{"compound": "rhombohedral SrBi₂ZrO₆", "space_group": "R3, no. 146", "system": "Ge atom occupying a Bi lattice site (site 2 of 2), 1 in 8", "method": "HSE06", "lattice constant a [Å]": 6.018, "lattice constant c [Å]": 16.04, "change in volume per atom [%]": 3.496}
{"compound": "orthorhombic MgPdCuO₄", "space_group": "Imma, no. 74", "system": "neutral Cu vacancy, 28-atom cell", "method": "r2SCAN", "remark": "doubtful: the moment doesn't fit the electron count, so bands are partly filled on this k-mesh", "theoretical gap between filled and empty levels [eV]": 0.000}
{"compound": "rhombohedral SrHfSb₂", "space_group": "R-3m, no. 166", "system": "(11-20) facet, 4.2 Å film", "method": "PET-OMat-S (machine-learned potential)", "surface energy [J/m2]": 0.53}
{"compound": "tetragonal Ta₂Mn", "space_group": "I4/mmm, no. 139", "method": "r2SCAN+rVV10", "theoretical band gap [eV]": 0.00}